compound; space group; case; functional; remark; substitutional energy [eV]
Li4OsH6; No. 167; point defect Co(Os), 1 of 4 replaced; r²SCAN; -; 1.34
PtPd3Te8; No. 12; point defect Br(Te) (site 2 of 3), 1 of 24 replaced; rev-vdW-DF2; doubtful: it includes the strain energy of another functional's geometry; -0.23